Simulation summary

When a Zn atom (bonded to 4 O; to 3 O without the defect; 2.67 Å from the defect) at interstitial H (charge -1; as a hydroxyl; nearest metals Zn at 2.4 Å, Ga at 2.4 Å, Zn at 2.5 Å, Zn at 2.7 Å and Zn at 2.7 Å) in amorphous oxide of Ga and Zn in the atomic ratio 1:5 is calculated with r²SCAN (remark: such values missed their lab check; a learned potential made the glass; metals trap two of the electrons, and in HSE06 such forms are almost never as stable as charge +1; includes a lasting rearrangement of the glass), the quadrupole coupling C_Q of ⁶⁷Zn is 19.2 MHz and the field-gradient asymmetry η is 0.77. When CHF3 on bare θ-TaN(0001) with an Ta outermost layer (undissociated, 1.12 molecules/nm²) is calculated with r²SCAN+rVV10 (remark: the surface is metastable, as it has a lower form), the shortest bond from adsorbate F to surface Ta is 2.48 Å, the largest change in C-F bond length on adsorption is 0.050 Å and the largest change in C-H bond length on adsorption is 0.001 Å. When the reactant complex for gas-phase oxidative addition of HI to RuCl2(CO)2 to give RuHCl2I(CO)2 (S = 0) is calculated with PW6B95-D3(BJ)//ωB97X-D3(BJ) (remark: not checked against measurements), the enthalpy at 298 K relative to the separated reactants is -66.3 kJ/mol. We ran PBE0-D3(BJ)/SMD//B3LYP-D4 on Si-O bond scission in Si(CH3)2(OH)-OSi(OH)3 (low-k SiCOH cluster model) by aqueous OH⁻ in the presence of N(CH3)4⁺ (associative route in 1 M pre-associated etchant with 3 extra explicit solvent waters) (remark: this method missed its lab check) and found that its Gibbs energy barrier at 25 °C (largest rise from the reactants or any minimum reached first) is 92.0 kJ/mol and its log10 of the Eyring rate per bond in s⁻¹ (25 °C, 1 mol/L of preassociated etchant) is -3.3.